Simulation summary

compound, case, theory, remark, energy relative to the bulk rutile (P42/mnm) phase and free H2O at 0 K [meV per cation]
"substrate-free GeO₂ film (tetragonal rutile, P42/mnm) with (101) orientation and 6 layers of cations", "(2×1) cell, 6 H₂O(ads)/46 Å² on each side", r2SCAN on r2SCAN+rVV10 geometries, not checked against measurements, -202.5